Computed values

DFT-r2SCAN gives BiBO3 [P21/c, #14] a high-frequency edge of the phonon DOS of 1355 cm^-1, an ωLO,max at Γ of 1355 cm^-1, an average phonon frequency of 472 cm^-1, a Debye temperature ΘD based on the mean phonon frequency ⟨ω⟩ of 905 K, a largest gap in the phonon spectrum of 245 cm^-1 and an E_ZPE of 87.8 meV atom⁻¹.